Rb₄K₈Tl₄SeCl₁₅ (#8)
functional: r2SCAN+D3(BJ)-ATM
largest on-site spin moment: 0.576 μB